Q: What does B2GP-PLYP-D3(BJ)//ωB97X-D3(BJ) give for the gas-phase dissociative ionization e⁻ + WF2Cl3 → WF2Cl2 + Cl⁺ + 2 e⁻ (remark: not checked against measurements)?
A: The thermochemical onset at 0 K is 16.32 eV.

Q: What does rev-vdW-DF2 give for CH3CHCHC(CH3)O adsorbed on Al/Ir-terminated IrAl(110) (remark: this method missed its lab check)?
A: The chemisorption or physisorption energy (negative if bound) is -1.92 eV and the energy of formation from CH4(g), H2O(g) and H2(g) is 3.48 eV.

Q: What does ωB97M-V//ωB97X-D3(BJ) give for the product complex (PC) for Pt(CH2CHCH2)2 + N2H4 → Pt(CH2CHCH2)(NH2NH) + CH3CHCH2 (protolysis, gas phase) (multiplicity = 1) (remark: not checked against measurements)?
A: The H_rel (298 K, separated reactants as zero) is 2.4 kJ/mol.

Q: What does HSE06 on r2SCAN+rVV10 geometries give for Zn-Si co-doped h-BN-like GaN (4.17% Zn, 4.17% Si of cation sites), constrained to be planar (σ = 0, single SQS configuration, Ga44Zn2Si2N48) (remark: not checked against measurements)?
A: The relative energy (wurtzite phase = 0) is 486.6 meV per formula unit.

Q: What does PBE0-D3(BJ) give for gaseous MgCl(OSiMe3)?
A: The magnitude of the dipole moment is 0.98 D, the HOMO level is -7.70 eV, the calculated E_gap (HOMO-LUMO) is 6.16 eV, the zero-point vibrational correction is 305.7 kJ/mol, the S°_298 is 437 J/(mol K) and the harmonic ν̃ of the most intense IR band is 1086 cm-1.

Q: What does rev-vdW-DF2 give for HCO(ads) → CO(ads) + H(ads) on the Ru(10-15) surface (remark: this method missed its lab check)?
A: The activation energy (E_a) relative to the adsorbed reactant state is 0.07 eV.

Q: What does r2SCAN+rVV10 on rev-vdW-DF2 geometries give for an ordered monolayer of the phosphonic acid C4H11O3P (R-PO(OH)2 → RPO3H* + ½ H2, R = butyl) on adsorbate-free Mo(110) surface (coverage 4.77 molecules nm⁻², 1 per surface cell) (remark: this kind of calculation missed its lab check; such changes were mostly too negative)?
A: The work function change upon coating is -2.84 eV.

Q: What does r2SCAN give for a complex of nitrogen substituting for oxygen and nitrogen substituting for oxygen in zircon-type hafnium silicate (charge 0, atom: N with 1 N at 1.53 Å, 1 Si at 1.69 Å and 1 Hf at 2.06 Å, part of the defect)?
A: The ground-state partial charge on nitrogen from Bader analysis is -1.36 e.